Relaxed structures from a DFT study of an O vacancy near the interface of orthorhombic HfO2(100) on amorphous SiO2

They can include metastable forms and reference structures, such as a clean host or a free molecule. Learned potentials proposed many of the starting structures, and made any amorphous part.

A periodic cell (Hf50O173Si37, charge +2), relaxed in HSE06:
260
Lattice="11.2608 0 0 0.0512 11.2991 0 0 0 25.829" pbc="T T T"
O 9.713 7.91 0.011
O 3.211 5.785 0.086
O 11.166 10.177 0.067
O 6.744 0.98 0.223
O 5.057 7.656 0.231
O 7.322 8.865 0.168
O 9.215 2.008 0.303
O 0.45 6.745 0.327
O 2.454 10.92 0.279
Hf 2.352 1.813 0.941
Hf 9.079 4.128 0.951
Hf 1.131 4.937 1.012
Hf 3.545 9.317 0.991
Hf 11.264 8.529 1.234
Hf 8.204 7.366 1.328
Hf 6.816 10.548 1.302
Hf 10.388 0.616 1.424
Hf 5.945 2.588 1.481
Hf 4.608 6.13 1.531
O 4.176 1.637 1.81
O 6.607 6.125 1.781
O 8.75 10.753 1.767
O 10.854 3.761 1.879
O 1.886 8.473 1.89
O 0.885 1.1 2.441
O 1.981 3.365 2.425
O 5.235 10.066 2.403
O 7.623 3.302 2.478
O 9.813 7.926 2.548
O 5.117 4.168 2.584
O 2.995 5.607 2.598
O 8.846 5.586 2.556
O 4.156 7.829 2.595
O 6.396 1.052 2.747
O 10.968 10.194 2.668
O 7.406 8.729 2.851
O 0.644 6.239 2.955
O 2.95 10.73 2.999
O 9.739 1.643 3.099
Hf 4.489 0.498 3.634
Hf 0.205 2.844 3.63
Hf 7.057 5.11 3.622
Hf 2.342 7.346 3.641
Hf 9.223 9.678 3.707
Hf 3.334 4.092 3.98
Hf 10.22 6.312 4.034
Hf 5.628 8.601 3.976
Hf 1.203 10.866 3.988
Hf 7.92 1.802 4.073
O 5.751 6.5 4.34
O 3.485 2.029 4.449
O 10.264 4.248 4.519
O 1.198 8.79 4.497
O 8.021 11.057 4.508
O 0.478 1.306 5.026
O 7.22 3.575 5.016
O 9.489 8.097 5.041
O 5.022 10.335 5.021
O 2.704 5.825 5.08
O 1.64 3.565 5.176
O 8.377 5.826 5.162
O 3.901 8.071 5.19
O 10.634 10.365 5.241
O 6.152 1.305 5.322
O 4.663 4.272 5.583
O 6.897 8.789 5.62
O 9.107 2.044 5.75
O 0.141 6.541 5.716
O 2.467 11.091 5.673
Hf 4.515 6.334 6.241
Hf 2.266 1.822 6.274
Hf 9.035 4.096 6.292
Hf 11.291 8.625 6.277
Hf 6.796 10.873 6.291
Hf 10.296 0.645 6.631
Hf 5.792 2.888 6.644
Hf 8.053 7.416 6.596
Hf 3.601 9.659 6.612
Hf 1.314 5.136 6.654
O 6.363 6.212 7.048
O 10.862 3.976 7.149
O 1.884 8.543 7.101
O 8.615 10.8 7.148
O 4.08 1.763 7.167
O 0.818 1.142 7.58
O 3.119 5.657 7.629
O 9.836 7.939 7.622
O 5.366 10.21 7.63
O 7.573 3.436 7.672
O 8.712 5.681 7.787
O 4.236 7.952 7.798
O 10.965 10.192 7.796
O 6.462 1.168 7.931
O 1.95 3.398 7.886
O 0.743 6.251 8.321
O 7.465 8.544 8.281
O 3.042 10.789 8.338
O 9.717 1.753 8.398
O 5.196 3.969 8.364
Hf 4.7 0.647 8.944
Hf 0.163 2.881 8.935
Hf 6.891 5.201 8.881
Hf 2.479 7.408 8.853
Hf 9.159 9.708 8.87
Hf 1.2 10.79 9.146
Hf 10.146 6.399 9.172
Hf 7.873 1.918 9.33
Hf 3.388 4.017 9.338
Hf 5.649 8.676 9.274
O 5.653 6.582 9.638
O 1.183 8.737 9.617
O 10.253 4.336 9.798
O 8.201 11.221 9.91
O 3.483 1.957 9.955
O 0.593 1.229 10.088
O 2.7 5.815 10.208
O 9.54 8.141 10.197
O 5.105 10.438 10.223
O 8.356 5.954 10.349
O 10.639 10.346 10.324
O 7.25 3.707 10.354
O 3.85 8.166 10.469
O 6.129 1.454 10.575
O 1.576 3.534 10.585
O 6.959 8.927 10.903
O 4.621 4.295 11.003
O 11.241 6.543 10.983
O 9.081 2.2 11.114
O 2.226 10.822 11.079
Hf 4.417 6.384 11.402
Hf 0.11 8.637 11.411
Hf 2.137 1.553 11.5
Hf 8.98 4.261 11.465
Hf 6.687 10.927 11.637
Hf 9.942 0.416 11.657
Hf 1.202 5.255 11.836
Hf 8.187 7.542 11.812
Hf 5.866 3.041 12.085
O 6.336 6.35 12.108
O 1.812 8.206 12.236
Hf 3.325 9.479 12.28
O 10.789 3.975 12.491
O 8.421 11.043 12.536
O 0.265 1.483 12.589
O 2.992 5.782 12.786
O 9.856 8.165 12.845
O 3.454 0.986 12.909
O 8.737 5.794 12.929
O 10.958 10.284 12.887
O 5.16 10.352 13.036
O 6.062 1.26 13.082
O 4.583 7.726 13.104
O 1.871 3.268 13.232
O 7.439 3.8 13.166
Si 0.257 2.867 13.406
O 4.507 3.406 13.531
Si 6.063 7.212 13.526
O 7.248 8.257 13.492
Si 4.768 0.503 13.744
O 0.795 5.833 13.745
Si 10.319 9.255 13.985
Si 7.786 5.145 14.099
O 2.71 9.844 14.132
Si 2.276 6.101 14.285
Si 3.143 3.49 14.354
O 6.449 5.993 14.563
O 0.334 8.69 14.776
O 10.977 2.653 14.859
O 2.881 4.867 15.138
O 2.565 7.418 15.137
Si 1.899 8.897 15.142
O 9.205 9.611 15.093
O 4.737 0.66 15.365
O 2.839 2.326 15.432
O 8.687 4.974 15.415
O 0.397 0.288 15.989
Si 11.027 1.748 16.202
Si 4.078 1.812 16.333
O 9.508 7.346 16.361
O 5.033 3.129 16.483
O 9.484 1.54 16.627
Si 9.221 8.931 16.581
Si 9.402 5.765 16.65
O 1.836 9.493 16.658
O 10.792 5.011 16.994
Si 0.611 10.43 17.136
O 0.559 2.627 17.298
O 7.467 3.067 17.281
O 7.8 9.145 17.371
O 10.465 9.629 17.369
Si 6.004 3.574 17.697
O 3.643 1.396 17.841
Si 8.666 2.183 17.859
O 8.601 5.577 18.018
Si 11.06 3.826 18.08
O 6.059 5.153 18.077
O 0.979 11.204 18.508
O 8.023 1.002 18.738
O 9.705 3.133 18.671
Si 7.101 8.909 18.837
Si 7.31 5.805 18.913
O 5.514 2.761 19.004
O 5.494 9.099 19.127
O 7.286 7.368 19.226
Si 4.216 1.855 19.305
O 0.698 4.352 19.287
O 1.284 6.923 19.684
O 7.854 9.908 19.861
Si 8.465 0.069 19.971
Si 0.378 10.926 19.976
O 10.098 11.284 20.013
O 4.65 0.539 20.109
O 0.563 9.364 20.241
O 7.471 5.037 20.318
Si 1.215 5.439 20.324
O 3.287 2.665 20.381
O 3.127 8.734 20.368
Si 4.733 8.807 20.543
Si 1.61 8.22 20.598
O 2.705 5.127 20.84
O 1.041 0.514 21.112
O 5.118 4.326 21.233
O 8.028 0.793 21.329
O 5.251 7.447 21.267
Si 3.591 3.919 21.39
Si 6.643 4.605 21.619
Si 4.691 0.183 21.685
O 0.291 5.465 21.663
O 5.113 9.924 21.664
O 1.262 7.846 22.144
O 7.308 3.257 22.187
O 3.29 0.385 22.423
Si 7.25 1.669 22.387
Si 1.718 0.639 22.547
O 5.737 1.123 22.484
O 6.606 5.781 22.744
Si 0.593 6.539 22.835
Si 5.558 7.014 22.787
O 3.345 3.712 22.997
O 1.452 2.08 23.235
O 4.2 6.641 23.565
O 1.19 10.846 23.622
O 10.485 6.717 23.673
O 6.219 8.223 23.671
O 8.026 1.448 23.802
O 1.72 6.085 23.903
Si 2.558 2.876 24.132
Si 2.985 6.805 24.622
O 3.477 1.914 25.044
Si 10.229 6.391 25.24
O 2.769 8.314 25.185
Si 5.924 8.683 25.16
Si 1.09 11.039 25.198
Si 7.824 1.925 25.287
O 1.839 3.545 25.512
O 10.665 4.765 25.551
O 5.233 10.085 25.599
O 0.549 1.204 25.74
O 7.175 3.372 25.723
O 8.63 5.855 25.751

A periodic cell (Hf50O173Si37, charge +1, net moment 1 μB), relaxed in HSE06:
260
Lattice="11.2608 0 0 0.0512 11.2991 0 0 0 25.829" pbc="T T T"
O 9.64 7.992 0.011
O 11.174 10.244 0.041
O 6.766 1.025 0.113
O 2.859 6.024 0.232
O 4.924 7.697 0.206
O 7.237 8.839 0.239
O 9.284 1.93 0.28
O 0.297 6.751 0.352
O 2.457 10.952 0.379
O 4.874 4.15 0.698
Hf 2.405 1.865 0.939
Hf 9.044 4.128 0.929
Hf 1.039 4.933 0.906
Hf 3.544 9.334 1.097
Hf 11.269 8.588 1.183
Hf 5.926 2.669 1.288
Hf 4.634 5.985 1.313
Hf 6.834 10.644 1.269
Hf 10.433 0.621 1.421
Hf 8.209 7.404 1.403
O 8.785 10.712 1.74
O 4.22 1.593 1.793
O 10.831 3.718 1.833
O 6.566 6.207 1.923
O 1.857 8.442 1.918
O 0.939 1.118 2.447
O 1.994 3.445 2.416
O 7.547 3.397 2.419
O 5.317 10.072 2.409
O 8.887 5.609 2.567
O 4.162 7.895 2.625
O 9.911 7.915 2.555
O 6.482 1.019 2.689
O 11.007 10.207 2.671
O 3.451 5.552 2.819
O 0.798 6.098 2.957
O 7.484 8.69 2.952
O 3.021 10.692 3.02
O 9.737 1.664 3.082
Hf 4.6 0.527 3.6
Hf 0.231 2.844 3.599
Hf 2.438 7.304 3.627
Hf 7.13 5.165 3.686
Hf 9.258 9.675 3.714
Hf 7.908 1.823 4.024
Hf 10.32 6.293 4.011
Hf 5.645 8.574 3.965
Hf 1.266 10.843 3.979
Hf 3.318 4.035 4.09
O 3.453 1.955 4.463
O 10.297 4.236 4.51
O 5.847 6.522 4.484
O 1.264 8.747 4.509
O 8.078 11.081 4.519
O 0.497 1.293 5.009
O 7.269 3.586 5.035
O 9.541 8.086 5.038
O 5.043 10.326 5.016
O 1.642 3.535 5.223
O 2.699 5.813 5.165
O 8.468 5.827 5.193
O 3.94 8.045 5.226
O 10.683 10.344 5.245
O 6.15 1.31 5.281
O 4.677 4.255 5.643
O 9.119 2.036 5.744
O 0.16 6.516 5.736
O 6.939 8.815 5.66
O 2.444 11.043 5.72
Hf 2.278 1.774 6.286
Hf 9.076 4.079 6.295
Hf 4.554 6.326 6.268
Hf 0.075 8.607 6.266
Hf 6.823 10.864 6.267
Hf 10.309 0.633 6.604
Hf 8.087 7.417 6.593
Hf 3.635 9.641 6.608
Hf 5.832 2.874 6.656
Hf 1.347 5.128 6.689
O 6.402 6.21 7.094
O 1.917 8.521 7.13
O 4.108 1.75 7.169
O 10.89 3.963 7.168
O 8.637 10.79 7.154
O 0.816 1.133 7.584
O 9.864 7.935 7.628
O 5.394 10.208 7.631
O 7.606 3.433 7.691
O 3.158 5.636 7.692
O 8.743 5.673 7.811
O 4.267 7.945 7.825
O 10.992 10.179 7.8
O 6.494 1.165 7.924
O 1.974 3.379 7.912
O 0.769 6.247 8.348
O 7.499 8.532 8.312
O 9.734 1.743 8.405
O 5.233 3.947 8.389
O 3.066 10.787 8.351
Hf 4.724 0.641 8.935
Hf 0.179 2.869 8.94
Hf 6.921 5.199 8.892
Hf 2.507 7.406 8.872
Hf 9.191 9.703 8.865
Hf 1.22 10.778 9.144
Hf 10.165 6.398 9.178
Hf 7.899 1.915 9.332
Hf 3.411 4.022 9.339
Hf 5.682 8.671 9.278
O 1.206 8.731 9.642
O 5.676 6.576 9.664
O 10.274 4.332 9.812
O 8.229 11.215 9.925
O 3.514 1.95 9.963
O 0.625 1.218 10.091
O 2.718 5.815 10.239
O 9.559 8.139 10.213
O 5.14 10.435 10.22
O 10.663 10.341 10.337
O 7.276 3.701 10.377
O 8.379 5.95 10.371
O 3.872 8.167 10.496
O 6.154 1.452 10.578
O 1.598 3.529 10.595
O 6.973 8.92 10.933
O 4.64 4.293 11.021
O 11.257 6.54 11.003
O 9.109 2.196 11.124
O 2.252 10.813 11.094
Hf 4.441 6.383 11.417
Hf 0.123 8.633 11.424
Hf 2.166 1.548 11.493
Hf 9.006 4.258 11.477
Hf 6.707 10.925 11.637
Hf 9.956 0.409 11.663
Hf 1.23 5.254 11.838
Hf 8.203 7.535 11.825
Hf 5.89 3.041 12.083
O 6.358 6.341 12.131
O 1.821 8.204 12.265
Hf 3.337 9.473 12.296
O 10.815 3.973 12.493
O 0.288 1.477 12.592
O 8.436 11.043 12.55
O 3.013 5.785 12.805
O 3.469 0.988 12.923
O 9.867 8.157 12.861
O 10.96 10.282 12.911
O 8.757 5.785 12.956
O 5.173 10.352 13.044
O 6.082 1.258 13.082
O 4.603 7.721 13.128
O 1.902 3.268 13.226
O 7.455 3.792 13.188
Si 0.29 2.866 13.397
O 4.534 3.401 13.548
Si 6.082 7.204 13.545
O 7.269 8.244 13.517
Si 4.788 0.508 13.745
O 0.81 5.826 13.753
Si 10.316 9.249 14.002
Si 7.797 5.138 14.118
O 2.719 9.837 14.156
Si 2.288 6.098 14.298
Si 3.164 3.489 14.356
O 6.458 5.984 14.584
O 0.329 8.689 14.801
O 11.028 2.675 14.859
O 2.895 4.862 15.148
O 9.19 9.584 15.11
O 2.561 7.413 15.162
Si 1.897 8.894 15.159
O 4.766 0.675 15.368
O 2.846 2.322 15.434
O 8.678 4.975 15.454
O 0.387 0.285 15.979
Si 11.033 1.754 16.185
Si 4.088 1.817 16.333
O 9.493 7.336 16.416
O 9.471 1.566 16.549
O 5.01 3.159 16.499
Si 9.196 8.922 16.606
Si 9.381 5.755 16.7
O 1.821 9.495 16.676
O 10.769 4.991 17.034
Si 0.59 10.435 17.136
O 7.449 3.078 17.241
O 0.541 2.61 17.316
O 7.774 9.125 17.407
O 10.441 9.64 17.376
Si 6.001 3.589 17.701
O 3.67 1.375 17.838
Si 8.636 2.16 17.79
Si 11.02 3.789 18.105
O 6.066 5.157 18.122
O 8.597 5.566 18.083
O 0.936 11.233 18.502
O 7.995 0.934 18.606
O 9.659 3.077 18.657
Si 7.054 8.897 18.87
O 5.538 2.754 19.001
Si 7.306 5.801 18.983
O 5.438 9.037 19.154
Si 4.241 1.847 19.299
O 0.615 4.301 19.346
O 7.282 7.368 19.288
O 1.212 6.879 19.68
Si 8.405 0.092 19.914
O 7.765 9.938 19.884
Si 0.314 10.912 19.955
O 10.034 11.274 19.993
O 4.713 0.552 20.114
O 0.482 9.335 20.136
O 3.276 2.659 20.337
O 3.04 8.711 20.344
O 7.445 5.059 20.407
Si 1.127 5.413 20.36
Si 1.517 8.204 20.56
Si 4.643 8.769 20.561
O 2.611 5.093 20.875
O 0.974 0.451 21.123
O 7.965 0.938 21.193
O 5.06 4.358 21.166
O 5.113 7.419 21.331
Si 3.55 3.902 21.371
Si 4.682 0.175 21.687
Si 6.552 4.624 21.672
O 0.188 5.484 21.684
O 5.014 9.899 21.665
O 1.121 7.887 22.104
O 3.264 0.464 22.348
O 7.179 3.27 22.269
Si 7.231 1.673 22.382
Si 1.69 0.661 22.531
O 5.76 1.03 22.533
O 6.447 5.774 22.816
Si 0.462 6.593 22.833
Si 5.413 7.022 22.869
O 3.356 3.674 22.974
O 1.39 2.125 23.152
O 1.251 10.88 23.649
O 8.12 1.401 23.721
O 4.06 6.69 23.682
O 10.352 6.775 23.666
O 6.132 8.235 23.702
O 1.588 6.19 23.911
Si 2.519 2.855 24.09
Si 2.796 6.954 24.691
O 3.358 1.799 24.963
Si 7.939 1.899 25.211
Si 10.119 6.445 25.244
O 2.607 8.479 25.19
Si 5.859 8.713 25.197
Si 1.154 11.081 25.226
O 1.862 3.586 25.448
O 10.587 4.782 25.48
O 7.394 3.381 25.587
O 5.205 10.131 25.622
O 0.598 1.248 25.751
O 8.573 5.905 25.802

A periodic cell (Hf50O173Si37), relaxed in HSE06:
260
Lattice="11.2608 0 0 0.0512 11.2991 0 0 0 25.829" pbc="T T T"
O 9.644 7.987 0.012
O 11.165 10.233 0.039
O 6.73 1.059 0.149
O 2.861 6.015 0.206
O 4.935 7.658 0.228
O 9.27 1.925 0.298
O 0.321 6.763 0.336
O 7.238 8.847 0.26
O 2.445 10.929 0.39
O 4.827 4.131 0.518
Hf 2.399 1.849 0.94
Hf 9.057 4.128 0.949
Hf 1.064 4.948 0.934
Hf 3.548 9.309 1.102
Hf 11.26 8.584 1.19
Hf 4.63 5.897 1.32
Hf 6.816 10.678 1.263
Hf 10.421 0.621 1.433
Hf 5.865 2.775 1.375
Hf 8.203 7.395 1.406
O 4.218 1.583 1.778
O 10.851 3.706 1.843
O 8.769 10.707 1.752
O 6.567 6.194 1.888
O 1.853 8.434 1.909
O 0.943 1.105 2.447
O 2.008 3.414 2.416
O 7.634 3.355 2.431
O 5.315 10.06 2.404
O 8.868 5.601 2.57
O 4.15 7.885 2.645
O 9.899 7.912 2.556
O 6.478 1.005 2.716
O 3.298 5.556 2.732
O 11.002 10.201 2.673
O 0.747 6.11 2.949
O 7.483 8.657 2.98
O 3.023 10.686 3.026
O 9.757 1.639 3.106
Hf 4.606 0.531 3.599
Hf 0.26 2.845 3.602
Hf 7.044 5.107 3.635
Hf 2.419 7.294 3.62
Hf 9.247 9.669 3.709
Hf 7.911 1.82 4.019
Hf 3.418 4.04 4.026
Hf 10.279 6.282 4.012
Hf 5.635 8.566 3.96
Hf 1.269 10.841 3.974
O 3.459 1.948 4.463
O 10.308 4.228 4.519
O 5.81 6.507 4.477
O 1.257 8.752 4.507
O 8.077 11.067 4.531
O 0.507 1.291 5.013
O 9.537 8.082 5.044
O 5.047 10.325 5.016
O 7.272 3.569 5.051
O 2.733 5.809 5.136
O 1.676 3.538 5.212
O 8.452 5.813 5.204
O 3.933 8.055 5.24
O 10.678 10.342 5.247
O 6.156 1.299 5.302
O 4.674 4.252 5.682
O 0.174 6.516 5.725
O 6.927 8.799 5.675
O 2.445 11.043 5.723
O 9.124 2.03 5.752
Hf 2.288 1.788 6.268
Hf 9.071 4.079 6.28
Hf 4.556 6.326 6.258
Hf 0.075 8.603 6.254
Hf 6.826 10.853 6.264
Hf 10.316 0.632 6.595
Hf 5.84 2.871 6.65
Hf 8.088 7.402 6.581
Hf 3.636 9.643 6.601
Hf 1.36 5.117 6.653
O 6.4 6.209 7.103
O 1.914 8.524 7.131
O 4.112 1.746 7.176
O 10.896 3.963 7.164
O 8.639 10.792 7.163
O 0.821 1.137 7.58
O 9.864 7.933 7.627
O 5.393 10.208 7.635
O 7.61 3.431 7.702
O 3.152 5.638 7.683
O 8.745 5.669 7.817
O 4.264 7.947 7.835
O 10.995 10.176 7.798
O 6.498 1.161 7.939
O 1.981 3.379 7.91
O 0.77 6.242 8.339
O 7.501 8.533 8.322
O 9.738 1.742 8.414
O 5.239 3.945 8.404
O 3.069 10.785 8.36
Hf 4.722 0.641 8.93
Hf 0.181 2.872 8.925
Hf 6.922 5.199 8.887
Hf 2.5 7.402 8.858
Hf 9.193 9.701 8.857
Hf 1.22 10.782 9.132
Hf 10.171 6.397 9.166
Hf 7.901 1.918 9.327
Hf 3.414 4.024 9.328
Hf 5.682 8.672 9.272
O 1.21 8.732 9.644
O 5.678 6.579 9.672
O 10.278 4.332 9.814
O 8.242 11.218 9.941
O 3.519 1.953 9.968
O 0.632 1.22 10.086
O 2.722 5.815 10.237
O 9.563 8.138 10.213
O 5.145 10.436 10.224
O 10.667 10.341 10.333
O 7.275 3.703 10.384
O 8.381 5.952 10.372
O 3.872 8.17 10.507
O 6.159 1.453 10.587
O 1.6 3.531 10.597
O 6.973 8.922 10.942
O 4.637 4.294 11.028
O 11.263 6.543 10.999
O 9.107 2.201 11.131
O 2.256 10.815 11.095
Hf 4.445 6.383 11.414
Hf 0.125 8.635 11.416
Hf 2.165 1.551 11.485
Hf 9.008 4.261 11.47
Hf 6.709 10.928 11.636
Hf 9.945 0.41 11.651
Hf 1.231 5.253 11.829
Hf 8.204 7.535 11.817
Hf 5.892 3.043 12.076
O 6.362 6.338 12.135
O 1.817 8.212 12.274
Hf 3.339 9.472 12.28
O 10.815 3.978 12.493
O 0.283 1.478 12.587
O 8.436 11.047 12.561
O 3.01 5.789 12.803
O 3.465 0.999 12.927
O 9.868 8.16 12.86
O 10.958 10.288 12.905
O 8.76 5.787 12.956
O 5.167 10.356 13.043
O 6.08 1.262 13.088
O 4.606 7.717 13.135
O 1.895 3.27 13.234
O 7.455 3.791 13.192
Si 0.284 2.865 13.392
Si 6.085 7.203 13.545
O 7.274 8.241 13.522
O 4.534 3.407 13.552
Si 4.782 0.511 13.742
O 0.806 5.83 13.75
Si 10.314 9.257 13.993
Si 7.799 5.138 14.113
O 2.724 9.842 14.153
Si 2.283 6.104 14.291
Si 3.162 3.496 14.352
O 6.462 5.984 14.588
O 0.324 8.703 14.804
O 11.004 2.672 14.85
O 2.892 4.87 15.146
O 9.188 9.593 15.105
O 2.552 7.418 15.163
Si 1.896 8.903 15.15
O 4.76 0.676 15.368
O 2.845 2.334 15.439
O 8.681 4.977 15.452
O 0.381 0.293 15.969
Si 11.024 1.76 16.18
Si 4.089 1.822 16.33
O 9.486 7.345 16.416
O 5.02 3.157 16.496
O 9.47 1.561 16.576
Si 9.194 8.933 16.599
Si 9.381 5.762 16.694
O 1.821 9.507 16.671
O 10.773 5.008 17.034
Si 0.588 10.446 17.127
O 0.54 2.624 17.301
O 7.457 3.083 17.257
O 7.773 9.143 17.403
O 10.439 9.649 17.37
Si 6.003 3.593 17.701
O 3.671 1.385 17.838
Si 8.643 2.171 17.815
Si 11.031 3.804 18.099
O 6.063 5.165 18.111
O 8.596 5.569 18.076
O 0.927 11.257 18.488
O 7.996 0.964 18.654
O 9.674 3.094 18.665
Si 7.055 8.907 18.866
O 5.534 2.765 19.002
Si 7.303 5.807 18.973
O 5.441 9.046 19.157
Si 4.238 1.854 19.301
O 0.639 4.31 19.333
O 7.286 7.375 19.271
O 1.24 6.881 19.672
Si 8.409 0.093 19.943
O 7.769 9.94 19.884
Si 0.322 10.915 19.945
O 10.038 11.262 19.995
O 4.71 0.556 20.11
O 0.507 9.337 20.09
O 3.275 2.664 20.34
O 7.438 5.065 20.393
Si 1.143 5.418 20.357
O 3.055 8.71 20.364
Si 1.527 8.209 20.555
Si 4.66 8.777 20.575
O 2.622 5.095 20.881
O 0.974 0.442 21.122
O 7.984 0.9 21.25
O 5.063 4.35 21.184
O 5.149 7.432 21.336
Si 3.55 3.899 21.387
Si 4.677 0.187 21.688
Si 6.561 4.622 21.67
O 0.19 5.497 21.668
O 5.03 9.914 21.67
O 1.091 7.907 22.088
O 7.207 3.269 22.241
O 3.253 0.462 22.336
Si 7.232 1.676 22.409
Si 1.681 0.664 22.537
O 5.746 1.061 22.524
O 6.472 5.774 22.809
Si 0.46 6.602 22.827
Si 5.436 7.021 22.878
O 3.344 3.664 22.983
O 1.368 2.135 23.132
O 4.074 6.681 23.663
O 10.356 6.765 23.667
O 6.148 8.224 23.724
O 1.245 10.883 23.653
O 8.084 1.425 23.765
O 1.608 6.203 23.876
Si 2.493 2.848 24.097
Si 2.815 6.949 24.68
O 3.3 1.749 24.936
O 2.639 8.475 25.171
Si 5.86 8.685 25.227
Si 1.148 11.073 25.236
Si 7.901 1.927 25.262
Si 10.134 6.44 25.253
O 1.858 3.58 25.456
O 10.614 4.787 25.499
O 7.399 3.42 25.626
O 5.195 10.107 25.623
O 0.586 1.238 25.756
O 8.589 5.901 25.802
